{"formula": "H_i point defect near the interface of a-HfO₂ on a-In₂O₃", "case": "within amorphous HfO₂, 2.1 Å off interface 1, attached to 1 O in charge state q = +1, to 2 Hf and 1 In in charge state q = -1", "xc": "TASK", "remark": "one site in one model; one charge is only metastable; not converged with the cell's size; its depth differs with its charge; the same calculation in HSE06 missed its lab check", "defect level (+1/-1) above EV of a-In₂O₃ [eV]": 3.01}